Simulation summary

Q: What does r²SCAN give for MnFe2IrO8 (P2)?
A: The cell volume per atom is 10 A^3/atom.

Q: What does r²SCAN give for Ba3Mn2As2Te2 (I4/mmm)?
A: The E_form is -1.4 eV atom⁻¹.

Task: estimate the r²SCAN result for LiB2O2N (I-4m2).
Answer: cell volume per atom 7 A^3/atom

Task: estimate the r2SCAN+rVV10 result for Sn5Ge2As2Te10 (R-3m).
Answer: magnetic moment per atom 0.0 Bohr magnetons per atom

Task: estimate the r2SCAN+rVV10 result for K3Sc3Ti2O10 (Cmcm).
Answer: magnetic moment per atom 0.0 Bohr magnetons per atom

Q: What does PBEsol give for NbFe2Al7 (Amm2)?
A: The ρ is 4.66 g/cm3 and the electronic DOS g(E_F) is 0.23 per eV per atom.

Q: What does r2SCAN+U give for CaCo3(P2O7)2 (P21/c)?
A: The incompressibility is 102 GPa.

Task: estimate the PBE result for Ta3IrB4 (Pmmm) (no spin).
Answer: ρ 14.69 g/cm3, cohesive energy 7.78 eV atom⁻¹ and electronic DOS g(E_F) 0.51 per eV per atom

Q: What does PBE give for YSc5Ni2 (P21/m)?
A: The ρ is 4.15 g/cm3, the ΔE vs. competing phases is 13 meV per atom, the cohesive energy is 4.56 eV atom⁻¹ and the electronic DOS g(E_F) is 1.19 per eV per atom.

Task: estimate the r2SCAN+rVV10 result for Cs2RbIrCl6 (Fm-3m).
Answer: E_form -1.7 eV atom⁻¹

Task: estimate the PBE result for NpZn2Si2 (I4/mmm).
Answer: largest site-resolved magnetic moment 3.54 μB, saturation magnetisation μ_0M_s 0.00 T, absolute spin polarisation at the Fermi level 0.0 % and energy of the lowest non-ferromagnetic order relative to the ferromagnetic state -44 meV per magnetic atom

Q: What does r2SCAN+U give for manganese dioxide (I-4)?
A: The magnetic moment per atom is 1.0 Bohr magnetons per atom.